{"compound": "Mg3BN3", "space_group": "P4/mmm, tetragonal", "system": "at 10 GPa", "method": "r2SCAN meta-GGA", "elastic constant C44 [GPa]": 11.87, "Poisson's ratio (Hill average)": 0.356}
{"compound": "La2Sc3In2N7", "space_group": "R3m, rhombohedral", "method": "HSE06 hybrid DFT", "theoretical smallest direct gap [eV]": 1.789}
{"compound": "Sr2IrO3", "space_group": "Immm, orthorhombic", "method": "DFT (PBEsol)", "remark": "without LO-TO splitting", "top optical phonon [cm-1]": 812}
{"compound": "ScSbO3", "space_group": "R3m, rhombohedral", "method": "DFT (PBEsol)", "energy of formation [eV/atom]": -2.47}